Task: estimate the r2SCAN result for LaZn3Si in I4mm, #107.
Answer: volume per atom 18.7 A^3/atom

Task: estimate the r2SCAN shifted to the HSE06 gap result for CsRbHfO3 in Cmcm, #63.
Answer: long-wavelength limit of the optical refractive index n_∞ 1.76, electronic contribution to the dielectric constant 3.09, n(589 nm) 1.78, long-wavelength Δn 0.053, double refraction for 589 nm light 0.055 and Abbe coefficient 43

Q: What does r2SCAN+rVV10 give for Tl4Er3ScS8 in R-3m, #166?
A: The NN Sc–S separation is 2.63 angstrom, the NN Er–S separation is 2.70 angstrom and the NN Tl–S separation is 3.18 angstrom.

Task: estimate the r2SCAN result for CaLaGa in Cmcm, #63.
Answer: unscreened free-carrier plasma energy ħω_p 1.97 eV, minimum unscreened plasma energy over polarizations 1.40 eV, position of the lowest plasmon resonance 11.08 eV, plasmonic quality factor −ε_1/ε_2 at 633 nm 0.11, absorptance averaged over the solar spectrum in the opaque limit 47 % and visible light transmission (VLT) through a 10 nm film 32 %

Task: estimate the HSE06 result for RbZn2NpBr8 in R-3, #148.
Answer: calculated energy band gap 3.80 eV

Q: What does r2SCAN give for BaAuSi in P-6m2?
A: The real dielectric function ε_1(633 nm) is -5.6 and the imaginary part of the dielectric constant at a wavelength of 633 nm is 12.

Q: What does r2SCAN give for Sc2AuC in P63/mmc, #194?
A: The d(log moment)/d(log volume) is 3.64 and the B is 111 GPa.

Task: estimate the r2SCAN result for Nb5CuSn3 in P63/mcm, #193.
Answer: copper electric field gradient (V_zz) -2.21 ×10²¹ V/m², EFG asymmetry (Cu) 0.00, magnitude of the Cu quadrupole coupling constant 11.8 MHz, Cu NQR frequency ν_NQR (highest line) 5.89 MHz, tin electric field gradient (V_zz) 8.36 ×10²¹ V/m² and EFG asymmetry (Sn) 0.69